Compound & Space group & System & Theory & Mixing energy [meV/atom] & Interaction parameter [eV per shared site] & Density [g/cm³] & Volume above Vegard's law [%] \\
\hline
Zn0.125Mg0.875TiO3 & No. 148 & configurationally random alloy & r²SCAN & -0.4 & -0.017 & 4.06 & 0.0 \\